Simulation summary

crystal, space group, case, method, remark, result
(2×1) reconstruction of clean Si(001), -, "gain peak (mostly the Sn-H stretch of SnH3 bonded to Ge) in the infrared difference spectrum (after less before, reacting groups only, field normal to the surface, 20 cm-1 line width) of the step SnH4(g) → SnH3* + H* (at neighbouring atoms of two dimers in one row (bare Ge and bare Ge)), cell area 2.4 nm²", r2SCAN+rVV10, the product may have lower forms, harmonic wavenumber 1921 cm-1
α-cristobalite SiO2(101) with 4.9 single silanols per nm², -, "band of the Sn-O stretch of OH bonded to Sn (one mode per cell) at the reacting site after the step Sn-O-H* + HfCl4 → Sn-O-HfCl3* + HCl (earlier: SnCl4 binds at O-H and loses Cl as HCl, then H2O replaces the grafted group's Cl with OH, releasing HCl (three times)), 1.6 nm² cell", r2SCAN+rVV10, such values missed their lab check in r2SCAN+rVV10; the product may have lower forms, harmonic wavenumber 594 cm-1
Mo(110) (clean), -, "band of the symmetric Mo-Si stretch of SiH bonded to three Mo (2 modes per cell) at the reacting site after the step Si2H6 → SiH3* + SiH3*, cell area 1.1 nm²", r2SCAN+rVV10, such values missed their lab check in r2SCAN+rVV10; the product may have lower forms, harmonic wavenumber (intensity-weighted mean) 380 cm-1; harmonic wavenumber with D in place of H 372 cm-1
bare Ru(0001), -, "band of the rock of CH3 bonded to Ru and Si (mixed with the rock of CH3 bonded to Si; the highest in wavenumber of 3 such; one mode per cell) at the reacting site after the step SiHMe3 → SiMe3* + H*, 1.0 nm² cell", rev-vdW-DF2, such values missed their lab check in r2SCAN+rVV10; the product may have lower forms, harmonic wavenumber 803 cm-1
β-Si3N4(0001) with 6.0 OH and 6.0 NH per nm², -, "band of the rock of CH3 bonded to Si (mixed with the antisymmetric Si-C stretch of CH3 bonded to Si; the 2nd highest in wavenumber of 3 such; 2 modes per cell) at the reacting site after the step O-H* + SiMe3(NMe2) → O-SiMe3* + HNMe2, 1.5 nm² cell", rev-vdW-DF2, such values missed their lab check in r2SCAN+rVV10; the product may have lower forms, harmonic wavenumber (intensity-weighted mean) 750 cm-1
gallium nitride (GaN), -, "boron–magnesium defect pair (B_Ga–Mg_Ga), charge 0, C1 symmetry, local vibrational mode: the 5th highest of 9, mostly of atoms other than the defect's B, in a phonon gap", DFT-r2SCAN, "its lab check passed, but had no case like this", harmonic wavenumber 500 cm-1
diamond (carbon), -, "carbon–hydrogen defect pair (C_i–H_i), charge 0, Cs symmetry, local vibrational mode: the 3rd highest of 7, a bend or wag of H across its bond to C", RPBE at r2SCAN's lattice, -, harmonic wavenumber 1774 cm-1
hydroxylated (0001) surface of hexagonal La2O3 with 10.0 OH groups per square nanometer, -, "band of the symmetric La-O stretch of OH bonded to Hf and two La (one mode per cell) at the reacting site after the step O-H* + O-HfCl3* → (O)2HfCl2* + HCl (earlier: HfCl4 binds at O-H and loses Cl as HCl), cell area 1.2 nm²", rev-vdW-DF2, "such values missed their lab check in r2SCAN+rVV10; one of several forms of this termination; the product may have lower forms; less sure, as it couples to atoms that were held", harmonic wavenumber 307 cm-1
HZO (HfZrO4), "Pc, monoclinic", "oxygen self-interstitial, polar orthorhombic phase, Hf and Zr in alternate (001) planes, charge -2, C1 symmetry, local vibrational mode: the only one", RPBE at r2SCAN's lattice, "its lab check passed, but had no case like this; may lie within the host's longitudinal optical band", harmonic wavenumber 795 cm-1
tetragonal tin monoxide, -, "potassium–hydrogen defect pair (K_Sn–H_i), charge 0, C1 but nearly Cs symmetry, local vibrational mode: the 2nd highest of 3, a bend or wag of H across its bond to O", HSE06 at r2SCAN's lattice, the structure may be metastable in r2SCAN, harmonic wavenumber 1034 cm-1
cubic BAs, F-43m, "C on As's site next to interstitial H, charge -1, C3v symmetry, local vibrational mode: the highest of 7 found about its light atoms, mainly a stretch of B-H", RPBE at r2SCAN's lattice, "further local modes may be missing; rough, as the stretch pulls hard on its neighbours", "harmonic wavenumber (64-site cell, one k-point) 1924 cm-1"
wurtzite beryllium oxide, "P63mc, hexagonal", "vacancy–hydrogen defect pair (Va_O–H_i), charge -1, Cs symmetry, local vibrational mode: the 3rd highest of 3", HSE06 at r2SCAN's lattice, -, harmonic wavenumber 1493 cm-1